First-principles data

Calculations on gaseous NbS2⁻ (triplet, anion of: niobium disulfide) with ωB97X-D3(BJ) yield a Nb-S distance (center to ligand) of 2.194 Å and a S-Nb-S angle of 124 degrees. With ωB97X-D3(BJ), we obtain for gaseous NbS⁻ (triplet, anion of: niobium monosulfide) (remark: a ground state's spin is unsure) a Nb-S distance of 2.164 Å. With ωB97X-D3(BJ), we obtain for gaseous NbS (name: niobium monosulfide) a Nb-S distance of 2.112 Å. With ωB97X-D3(BJ), we obtain for gaseous NbS2⁺ (singlet, cation of: niobium disulfide) a Nb-S distance (center to ligand) of 2.082 Å and a S-Nb-S angle of 105 degrees.